## Y5P4Sb in R-3m
DFT-PBEsol results
density of states within about 0.2 eV of the Fermi energy: 0.178 states/eV per atom
GH: 52.83 GPa
polycrystalline Young's modulus (Hill): 131.6 GPa
stiffness matrix element C11: 149.0 GPa
stiffness matrix element C12: 45.40 GPa
stiffness matrix element C13: 61.65 GPa

## potassium hexabromoiridate(IV) in C2/m, no. 12, (001)-oriented surface, slab thickness = 5.9 Å
DFT (LDA) results
density of states within about 0.2 eV of the Fermi energy: 0.877 states/eV per atom
spin polarization around the Fermi energy: -47.90 %
maximum spin magnetic moment on a single atom: 0.487 μ_B

## ordered W0.25Mo0.75Ru(11-20) surface in P-6m2, no. 187, slab thickness = 5.5 Å
DFT-PBEsol results
density of states within about 0.2 eV of the Fermi energy: 1.137 states/eV per atom

## Zr2PtGe2 in P4/mbm, (100) surface, 9.8 Å film
optB88-vdW results
density of states within about 0.2 eV of the Fermi energy: 0.673 states/eV per atom

## Co2PtNi2Al5 in P4/mmm, (110) surface, 4.0 Å film
vdW-DF2 results
density of states within about 0.2 eV of the Fermi energy: 0.825 states/eV per atom

## Ga2Sc4O, slab model of the (100) surface, approximately 8 Å thick, indexed in the ordered unit cell, with Al on the outermost Sc sites
optB88-vdW results
density of states within about 0.2 eV of the Fermi energy: 0.692 states/eV per atom

## YAu2Ga2 in I4/mmm, (100) surface, 4.0 Å film
DFT-r2SCAN results
density of states within about 0.2 eV of the Fermi energy: 0.623 states/eV per atom

## Ni3Mn(100) surface in I4/mmm, no. 139, slab thickness = 3.5 Å
PBEsol+SOC results
remark: not the ground state
density of states within about 0.2 eV of the Fermi energy: 1.248 states/eV per atom
maximum spin magnetic moment on a single atom: 3.863 μ_B
max. abs. orbital moment on a single atom: 0.056 μ_B

## Al3CuNiCo(110) surface in P4mm, no. 99, slab thickness = 4.1 Å
DFT-PBEsol results
density of states within about 0.2 eV of the Fermi energy: 0.752 states/eV per atom
spin polarization around the Fermi energy: -26.34 %
maximum spin magnetic moment on a single atom: 0.494 μ_B

## Ir2FeW(100) surface in I4/mmm, no. 139, slab thickness = 3.8 Å
DFT-PBEsol results
density of states within about 0.2 eV of the Fermi energy: 1.250 states/eV per atom
spin polarization around the Fermi energy: -3.11 %
maximum spin magnetic moment on a single atom: 2.529 μ_B

## MoWNb(110) surface in C2/m, no. 12, slab thickness = 7.8 Å
HLE17 results
density of states within about 0.2 eV of the Fermi energy: 0.942 states/eV per atom

## Y3Ru2Ni in P4/mmm, (110) surface, 9.5 Å film
vdW-DF2 results
density of states within about 0.2 eV of the Fermi energy: 0.853 states/eV per atom

## rock-salt gallium telluride(110) surface in Fm-3m, no. 225, slab thickness = 8.2 Å
TASK results
density of states within about 0.2 eV of the Fermi energy: 0.324 states/eV per atom

## NbV6Mo2, (001) film, about 9 Å thick (on the ordered crystal's own axes), with Ta for the outermost V
vdW-DF-cx results
density of states within about 0.2 eV of the Fermi energy: 1.296 states/eV per atom

## HfTa3Si2 in Fmm2, (110) surface, 8.8 Å film
DFT-HSE06 results
density of states within about 0.2 eV of the Fermi energy: 0.443 states/eV per atom

## In2Te in C2/m, (001) surface, 12.4 Å film
DFT-HSE06 results
density of states within about 0.2 eV of the Fermi energy: 0.182 states/eV per atom

## Ni2PdCo(11-20) surface in R3m, no. 160, slab thickness = 7.7 Å
DFT-r2SCAN results
density of states within about 0.2 eV of the Fermi energy: 0.915 states/eV per atom
spin polarization around the Fermi energy: -68.69 %
maximum spin magnetic moment on a single atom: 2.196 μ_B

## InZr3, slab model of the (0001) surface, approximately 10 Å thick, with Sn on the outermost In sites
v2-sregTM results
density of states within about 0.2 eV of the Fermi energy: 1.282 states/eV per atom

## AlPtLu(100) surface in Pnma, no. 62, slab thickness = 10.0 Å
DFT-HSE06 results
remark: doubtful
density of states within about 0.2 eV of the Fermi energy: 0.445 states/eV per atom

## Al3PdCo2(110) surface in P4/mmm, no. 123, slab thickness = 5.9 Å
HSE12s results
density of states within about 0.2 eV of the Fermi energy: 0.267 states/eV per atom
spin polarization around the Fermi energy: -5.75 %
maximum spin magnetic moment on a single atom: 1.850 μ_B

## ordered Sc0.6Ga0.4N, slab model of the (001) surface, approximately 8 Å thick, {110} in cubic notation, with arsenic replacing the outermost nitrogen
MVS results
density of states within about 0.2 eV of the Fermi energy: 0.211 states/eV per atom

## ScZrRuAg in P4mm
HSEsol+SOC results
density of states within about 0.2 eV of the Fermi energy: 0.624 states/eV per atom
⟨vF⟩: 4.011 10⁵ m/s

## InZn3, slab model of the (001) surface, approximately 8 Å thick, with Al on the outermost In sites
DFT-r2SCAN results
density of states within about 0.2 eV of the Fermi energy: 0.289 states/eV per atom

## Ag2Pd in I4/mmm, no. 139
SCAN+rVV10 results
density of states within about 0.2 eV of the Fermi energy: 0.340 states/eV per atom
⟨vF⟩: 9.233 10⁵ m/s